Simulation summary

1. beryllium zinc oxide Be5ZnO6 (space group Cm, monoclinic): RPBE (remark: doubtful) hole effective mass (harmonic mean over directions) 1.671 m_0
2. ringwoodite (magnesium orthosilicate), -2.4% uniaxial strain along [110], other dimensions held: mBJ hole effective mass (harmonic mean over directions) 2.286 m_0